Crystal & System & Theory & Remark & a$_{iso}$(²⁷Al) [MHz] & b(²⁷Al) = (A$_∥$ − A$_{iso}$)/2 [MHz] \\
\hline
2H-aluminum nitride & B$_{\mathrm{Al}}$-Ga$_{\mathrm{Al}}$, charge +1, spin 1/2, about C1 symmetry, nucleus: Al with 4 N at 1.86 to 1.88 Å, 1.88 Å from the atom with the most spin, the higher in isotropic coupling's size of 2 such & HSE06 & the isotropic part lacks core polarization & -28.2 & 1.23 \\